{"compound": "an O vacancy with added 2 H near the interface of amorphous Al2O3 on bixbyite In2O3(001)", "system": "5.2 Å into the amorphous Al2O3 from interface 1", "method": "hybrid DFT (HSE06)", "remark": "one site in one model; a nearby site is lower; a lower state of another sort isn't counted; a lower structure may be missing; the passivant doesn't stay bonded at the defect; binding against interstitial H probably comes from the glass's unlike sites, not an attraction; includes a wider rearrangement of the stack; not checked against measurements", "binding energy (positive if bound) relative to 2 separate atoms of interstitial H 4.9 Å into the amorphous Al2O3 (Fermi level at mid-gap of bixbyite In2O3) [eV]": 0.86}